| compound | system | theory | remark | ΔEB(Ga 1s, initial state) with respect to the pristine-film Ga average [eV] | initial-state Ga 1s core-level binding energy shift relative to the same atom in the defect-free structure [eV] |
|---|---|---|---|---|---|
| amorphous In-Ga-Zn oxide (In:Ga:Zn = 2:1:1) | Ga atom (bonded to 5 O; 3.80 Å from the defect) at interstitial H (charge -1; as a hydroxyl; nearest metals Ga at 2.4 Å, In at 2.7 Å, In at 2.9 Å, Zn at 2.9 Å and In at 3.1 Å) | r2SCAN | not checked against measurements; a learned potential made the glass; the structure isn't a minimum in HSE06; it may ionize in a larger cell; metals trap two of the electrons, and in HSE06 such forms are almost never as stable as charge +1; includes a lasting rearrangement of the glass; without the cell's charged background, about 0.2 eV higher per unit of positive charge; with the core hole its sign may differ | -0.12 | -0.28 |
| amorphous Ga2O3 | Ga atom (bonded to 5 O; to 4 O without the defect; 3.09 Å from the defect) at an O vacancy (charge +2; the missing O was bonded to 3 Ga; nearest metals Ga at 1.9 Å, Ga at 2.1 Å, Ga at 2.3 Å, Ga at 3.0 Å and Ga at 3.1 Å) | r2SCAN | not checked against measurements; a learned potential made the glass; includes a lasting rearrangement of the glass; without the cell's charged background, about 0.2 eV higher per unit of positive charge; with the core hole its sign may differ | 0.14 | -0.10 |
| amorphous 3:2:1 indium-gallium-zinc oxide | Ga atom (bonded to 4 O; 2.65 Å from the defect) at interstitial H (charge +1; as a hydroxyl; nearest metals In at 2.4 Å, In at 2.6 Å, Ga at 2.6 Å, Ga at 2.6 Å and Zn at 2.7 Å) | r2SCAN | not checked against measurements; a learned potential made the glass; without the cell's charged background, about 0.2 eV higher per unit of positive charge; with the core hole its sign may differ | -0.10 | 0.07 |
| low-density a-InGaZnO4 model with ρ = 5.24 g·cm⁻³ | Ga atom (bonded to 5 O; to 4 O without the defect; 3.01 Å from the defect) at interstitial H (charge -1; as a hydroxyl; nearest metals In at 2.6 Å, Zn at 2.6 Å, Ga at 3.0 Å, Ga at 3.0 Å and Ga at 3.1 Å) | r2SCAN | not checked against measurements; a learned potential made the glass; metals trap two of the electrons, and in HSE06 such forms are almost never as stable as charge +1; without the cell's charged background, about 0.2 eV higher per unit of positive charge; with the core hole its sign may differ | -0.20 | -0.21 |
| amorphous gallium zinc oxide with an atomic Ga:Zn ratio of 5:1 | Ga atom (with a share of the trapped electrons; neighbours O at 1.94, 2.00 and 2.02 Å; nearest metal Zn at 2.40 Å; 3.71 Å from the defect) at interstitial H (charge -1; as a hydroxyl; nearest metals Ga at 2.4 Å, Ga at 2.6 Å, Ga at 2.6 Å, Ga at 2.8 Å and Zn at 2.8 Å) | r2SCAN | not checked against measurements; a learned potential made the glass; it may ionize in a larger cell; metals trap two of the electrons, and in HSE06 such forms are almost never as stable as charge +1; includes a lasting rearrangement of the glass; without the cell's charged background, about 0.2 eV higher per unit of positive charge; with the core hole its sign may differ | -0.39 | -0.54 |
| amorphous In-Ga-Zn oxide (In:Ga:Zn = 3:1:1) | Ga atom (bonded to 4 O; 3.31 Å from the defect) at an O vacancy holding one H (charge +1; as H on metal; the missing O was bonded to 1 In and 3 Zn; nearest metals In at 2.0 Å, Zn at 2.1 Å, Zn at 2.2 Å, Zn at 2.7 Å and Zn at 3.2 Å) | r2SCAN | not checked against measurements; a learned potential made the glass; without the cell's charged background, about 0.2 eV higher per unit of positive charge; with the core hole its sign may differ | 0.16 | 0.03 |
| amorphous 1:1:4 indium-gallium-zinc oxide | Ga atom (bonded to 4 O; 3.73 Å from the defect) at an O vacancy (charge +2; the missing O was bonded to 1 In, 1 Ga and 2 Zn; nearest metals Ga at 2.0 Å, Zn at 2.1 Å, Zn at 2.6 Å, In at 2.7 Å and Zn at 3.2 Å) | r2SCAN | not checked against measurements; a learned potential made the glass; includes a lasting rearrangement of the glass; without the cell's charged background, about 0.2 eV higher per unit of positive charge; with the core hole its sign may differ | 0.37 | -0.03 |
| amorphous 2:1:2 indium-gallium-zinc oxide | Ga atom (bonded to 4 O; 2.76 Å from the defect) at an O vacancy holding two H (charge +2; as one H on metal and a hydroxyl; the missing O was bonded to 1 In, 1 Ga and 2 Zn; nearest metals Zn at 1.8 Å, Zn at 2.0 Å, Ga at 2.2 Å, In at 2.9 Å and Zn at 3.3 Å) | r2SCAN | not checked against measurements; a learned potential made the glass; without the cell's charged background, about 0.2 eV higher per unit of positive charge; with the core hole its sign may differ | 0.17 | 0.05 |
| amorphous indium gallium oxide with an atomic In:Ga ratio of 2:1 | Ga atom (with a share of the trapped electrons; neighbours O at 1.90, 1.91 and 1.99 Å; nearest metal In at 2.60 Å; 4.14 Å from the defect) at interstitial H (charge -1; as a hydroxyl; nearest metals In at 2.4 Å, In at 2.5 Å, In at 2.6 Å, Ga at 2.8 Å and In at 3.1 Å) | r2SCAN | not checked against measurements; a learned potential made the glass; the structure isn't a minimum in HSE06; it may ionize in a larger cell; metals trap two of the electrons, and in HSE06 such forms are almost never as stable as charge +1; without the cell's charged background, about 0.2 eV higher per unit of positive charge; with the core hole its sign may differ | -0.13 | -0.18 |
| amorphous gallium zinc oxide with an atomic Ga:Zn ratio of 1:2 | Ga atom (bonded to 4 O; 2.88 Å from the defect) at interstitial H (charge -1; as a hydroxyl; nearest metals Zn at 2.3 Å, Zn at 2.4 Å, Ga at 2.6 Å, Ga at 2.6 Å and Ga at 2.9 Å) | r2SCAN | not checked against measurements; a learned potential made the glass; metals trap two of the electrons, and in HSE06 such forms are almost never as stable as charge +1; without the cell's charged background, about 0.2 eV higher per unit of positive charge; with the core hole its sign may differ | 0.41 | 0.21 |
| amorphous 1:1:2 indium-gallium-zinc oxide | Ga atom (bonded to 4 O; 3.51 Å from the defect) at interstitial H (charge -1; as H on metal; nearest metals Zn at 1.7 Å, Zn at 1.9 Å, In at 2.2 Å, Zn at 2.7 Å and Ga at 3.5 Å) | r2SCAN | not checked against measurements; a learned potential made the glass; usually not the lowest form at this charge; without the cell's charged background, about 0.2 eV higher per unit of positive charge; with the core hole its sign may differ | 0.08 | -0.29 |
| amorphous indium gallium oxide with an atomic In:Ga ratio of 1:5 | Ga atom (bonded to 4 O; 3.88 Å from the defect) at an O vacancy holding one H (charge -1; as H on metal; the missing O was bonded to 1 In and 2 Ga; nearest metals Ga at 1.9 Å, In at 2.0 Å, Ga at 2.4 Å, Ga at 3.4 Å and Ga at 3.6 Å) | r2SCAN | not checked against measurements; a learned potential made the glass; metals trap two of the electrons, and in HSE06 such forms are almost never as stable as charge +1; without the cell's charged background, about 0.2 eV higher per unit of positive charge; with the core hole its sign may differ | 0.11 | -0.12 |